Task: estimate the r2SCAN + SOC result for Ba3Sb2P [P-62m] (remark: The undoped crystal's own electrons and holes change the coefficient by 10 μV/K or more up to 10¹⁹ per cm³ at 600 K and up to 10²⁰ at 900 K, and the second set's often at heavier doping and lower temperature too. Those values, of which some even have their sign reversed, hang on the gap, and on giving electrons and holes the same relaxation time. r2SCAN usually makes a gap too narrow. HSE06 gives these bands a gap of 0.62 eV).
Answer: undoped Seebeck coefficient (300 K) -439 μV/K, undoped Seebeck coefficient (600 K) -313 μV/K and undoped Seebeck coefficient (900 K) -280 μV/K

Task: estimate the r2SCAN result for Sr2YGaS5 [Cmc21] (at 300 K).
Answer: lattice thermal conductivity within one 100 nm grain (a) 3.4 W/(m K), lattice thermal conductivity within one 100 nm grain (b) 0.85 W/(m K) and lattice thermal conductivity within one 100 nm grain (c) 1.2 W/(m K)